Computed values

r²SCAN+rVV10 run on Mg2SiO4 [P-3m1], Cu substituting for Mg (site 2 of 2), 1 in 12 finished: substitution energy = 5.14 eV
HSE06 run on magnesium niobium oxide (Mg3Nb2O8) [C2/m, #12], S dopant on an O site (SO) (next to 1 Nb), 1 of 16 replaced (remark: doubtful: it includes the strain energy of another functional's geometry) finished: substitution energy = 3.66 eV
r2SCAN run on thortveitite-type In2Ge2O7 [C2/m], Mn substituting for Ge, 1 in 6 finished: substitution energy = 0.68 eV
r²SCAN+rVV10 run on Cr23C6-type Co23B6, Li dopant on a Co site (LiCo) (next to 3 B), 1 of 23 replaced (remark: doubtful: it includes the strain energy of another functional's geometry) finished: substitution energy = 0.74 eV
HSE06 run on SnPb3Se2Te2 [P4mm, #99], In dopant on a Sn site (InSn), 1 of 4 replaced (remark: doubtful: it includes the strain energy of another functional's geometry) finished: substitution energy = 0.05 eV
PBEsol run on nickel aluminum oxide [I4_1/amd, #141], Li dopant on an Al site (LiAl), 1 of 8 replaced (remark: doubtful) finished: substitution energy = 3.57 eV
PBEsol run on yttrium vanadium oxide (Y2VO5) [C2/c, #15], N dopant on an O site (N_{O}) (site 2 of 5), 1 of 20 replaced finished: substitution energy = 2.29 eV
MACE-MPA-0 (machine-learned potential) run on ZnAg2SiO4 [Pc, #7], Be dopant on a Zn site (BeZn), 1 of 4 replaced finished: substitution energy = -2.32 eV